Within AM05, Mn4FeRu3Ni4Sn4 (space group P-43m) is found to have a net magnetic moment μ of 1.15 μ_B/atom.